Computed values

We ran optB88-vdW on neutral V_Sb in ordered In0.75Al0.25P0.5Sb0.5 in #42 (32 atoms per supercell, pure elements as reference) (remark: doubtful: it includes the strain energy of another functional's geometry) and found that its formation energy is 1.54 eV.
When IrNi5 in #38 is calculated with MS-B86bl, the density of states within about 0.4 eV of the Fermi level is 1.304 states/eV per atom, the spin polarisation near the Fermi level is -45.62 % and the largest spin moment on one atom is 0.904 μB.
We ran GGA-PBEsol on Fe_Ni (10-fold site) in LaZrNi4Ga2 in #187 (Fe doping level: 6.25%) and found that its density of states within about 0.4 eV of the Fermi level is 0.699 states/eV per atom.
We ran LDA on a Zr2PdSi2(100) slab in #71 (film 7.6 angstroms in thickness) and found that its density of states within about 0.2 eV of the Fermi level is 0.823 states/eV per atom.